Computed values

With r2SCAN, we obtain for interstitial Fe in alpha-Al2O3 in R-3c (charge +3, 1 unpaired electron) a separation between the iron atom and each of its 4 nearest oxygen atoms of 1.89 angstrom, a Fe–O bond-stretching force constant (4 nearest O neighbours) of 11.5 eV/Å², a Fe–O distance (5th to 6th nearest O atoms) of 1.90 angstrom, a radial spring constant between iron and the 5th to 6th closest oxygen atoms of 11.6 eV/Å², a separation between the iron atom and each of its 2 nearest aluminum atoms of 2.26 angstrom and a Fe–Al bond-stretching force constant (2 nearest Al neighbours) of 10.1 eV/Å².